First-principles data

Formula	Case	Functional	Remark	Isotropic ⁷⁵As hyperfine coupling a [MHz]	Axial ⁷⁵As hyperfine coupling b (A∥ = a + 2b) [MHz]
GaAs (gallium arsenide)	Co replacing Ga, charge -1, spin 3/2, about Td symmetry, nucleus: As with 1 Co at 2.42 Å and 3 Ga at 2.43 Å, 2.42 Å from the atom with the most spin, mean of 4 alike	HSE06 hybrid DFT	the isotropic part lacks core polarization; in a test radical the isotropic part was over 25% off the all-electron value	42.2	1.79